Simulation summary

Calculations on YAu4Al8Si [I4/mmm] with DFT (r2SCAN) yield a maximum ρλ over the transport axes of 30.3 ×10⁻¹⁶ Ω m².

Calculations on LaPt3P [I4mm, No. 107] with DFT (r2SCAN) yield a maximum ρλ over the transport axes of 18.4 ×10⁻¹⁶ Ω m².

Calculations on SrAuSn2 [Cmcm, No. 63] with DFT (r2SCAN) yield a maximum ρλ over the transport axes of 62.6 ×10⁻¹⁶ Ω m².

Calculations on RhP2 [Pnnm] with DFT (r2SCAN) yield a maximum ρλ over the transport axes of 26.8 ×10⁻¹⁶ Ω m².